Compound; Space group; Functional; ε2^inter(0.5 eV); ε2^inter(0.75 eV); ε2^inter(1 eV); ε2^inter(1.25 eV); ε2^inter(1.5 eV); ε2^inter(2 eV)
intermetallic Sc5SnBi4; I4/m, #87; r2SCAN+rVV10; 19; 28; 20; 17; 14; 15